Computed values

With rev-vdW-DF2 on r2SCAN+rVV10 geometries, we obtain for the reaction P=O + NH3 → P(NH2)-OH of one molecule with one P=O bond in BPSG with an atomic ratio B:P:Si = 3:2:14 (modeled as Si₂₈B₆P₄O₇₅) (mean from a sample of 3 typical bonds) (remark: the same calculation in r2SCAN+rVV10 missed its lab check on reaction energies; the glass is a bond-switching model) a ΔrE relative to the infinitely separated molecule and glass, negative if exoergic of 0.73 eV.
With ωB97M-V without VV10//ωB97X-D3(BJ), we obtain for gaseous Hnacnac (name: N,N'-dimethyl-2,4-pentanediimine (enamine)) a molecular dipole moment of 1.17 D and a static isotropic electronic polarizability α_iso of 17.1 Å³.
With PBEsol on r2SCAN+rVV10 geometries, we obtain for perovskite-phase BaTiO₃ with Hf occupying 1 of the Ti sites in 8 formula units (relaxed to zero stress, R3m symmetry, referred to the pseudocubic cell with a ≤ b ≤ c) (remark: not checked against measurements) an average a-axis dynamical effective charge of hafnium of 6.59 e, a mean Hf BEC along b of 6.59 e, an average Born effective charge of Hf along the c axis of 6.59 e, an average a-axis dynamical effective charge of oxygen of -2.96 e, a mean O BEC along b of -2.96 e and an average Born effective charge of O along the c axis of -2.96 e.
With HSE06-D3(BJ) on r2SCAN+rVV10 geometries, we obtain for one Ar atom on free-standing graphene with a ten-atom hole (two fused rings) whose 8 rim atoms each carry one H (remark: r2SCAN+rVV10 missed its lab check on the few such cases measured; partly strain, at r2SCAN+rVV10's lattice constant) a relative energy of the membrane-crossing TS (free gas + sheet = 0) of 0.397 eV and a permeation barrier from the physisorbed state of 0.51 eV.
With detailed balance with unit sticking on optB88-vdW//rev-vdW-DF2, we obtain for Mo/N-terminated β-Mo₂N(001) with adsorbed MoF₄ (remark: the same calculation in rev-vdW-DF2 missed its lab check on binding energies) a common logarithm of the desorption rate coefficient k_des in s⁻¹ at 200 °C of -36.4, a common logarithm of the desorption rate coefficient k_des in s⁻¹ at 300 °C of -26.6 and a common logarithm of the desorption rate coefficient k_des in s⁻¹ at 400 °C of -19.7.
Calculations on the dissociation of IrF(CO)₂⁻ into Ir(CO)₂⁻ and F in the gas phase with ωB97M-V//ωB97X-D3(BJ) (remark: not checked against measurements) yield an E_diss at 0 K of 4.69 eV.
Calculations on the reaction HfCl4 → HfCl3* + Cl* at a full inhibitor layer of hexanethiol (bound by HexSH → C6H13S* + ½ H2; 6.1 per nm²) on W(110) (clean surface) (1.48 nm² surface unit cell) with r2SCAN+rVV10 (remark: not checked against measurements; a higher saddle may lie on the way; the inhibitors move aside, over an unknown barrier; the top may be a constrained point on the way into the layer) yield a transition-state energy referenced to the reactants at infinite separation of 1.63 eV and a TS energy on the inhibited surface relative to that on the uninhibited surface, each at its best site of 4.65 eV.
Calculations on hexagonal Si₃N₄ (P6₃/m) (β-Si₃N₄ prototype, stretched along [101̄0] with all other strains free to relax) with r2SCAN meta-GGA yield an elastic strain energy per atom under a tensile strain of 22.5% of 510.0 meV/atom.
Calculations on Si(OH)₃-NHSiH₃ (silicon nitride cluster model) + NH₂O⁻ in water at the first intermediate of Si-N cleavage (3 further explicit waters, etchant at 1 mol/L, associative path; at this point: adduct) with ωB97M-V/SMD//B3LYP-D4 yield a WBI(Si–N_leaving) of 0.73, an IAO-derived charge of the silicon center of 1.81 e and a net atomic charge of the leaving N from IAO population analysis of -1.19 e.
With r2SCAN meta-GGA, we obtain for 3C-SiC (F-43m) with Ge on 3.7% of the C sites (1.8×10²¹ cm⁻³) (periodic array of neutral dopants, at the undoped r2SCAN lattice, no spin-orbit coupling) (remark: not checked against measurements) a conduction band velocity normalized to the undoped band's at the level one electron per dopant would reach (corrected for the dopant array's band folding) of 0.99, an unfolded conduction-band spectral weight at the Fermi level expected for one electron per dopant of 93 %, a germanium admixture in the conduction band at the level reached if each dopant gave one electron of 3.3 % and a projection of the pristine host conduction band onto the atom the dopant replaces, at the Fermi energy assuming one electron per dopant of 1.1 %.
With r2SCAN + dilute-defect thermodynamics, we obtain for a silicon vacancy in cubic NiSi₂ (Fm3̄m) (remark: not checked against measurements; the real crystal may never be dilute in its defects) an effective E_f of the defect in stoichiometric material at low T of 0.62 eV.
Calculations on the gas-phase reaction Zr2Br8 → 2 ZrBr4 with PBE0-D3(BJ) (remark: not checked against measurements) yield a dissociation enthalpy ΔH_diss at 298 K of 34.7 kJ/mol and a molar reaction entropy at 298 K, 1 bar of 150 J/(mol K).